With HSE06, we obtain for H interstitial in a stack of monoclinic HfO2(010) between two TiN(001) electrodes (1.7 Å from the outermost electrode layer at interface 1, areal density 9.4×10¹³ cm⁻²) (remark: one site in one model; includes another atom's leaving its site) a Bader charge transfer from defect to electrode, in electrons gained by the electrode of -0.38 and a charge state of the H atom by Bader charge partitioning of -0.64 e.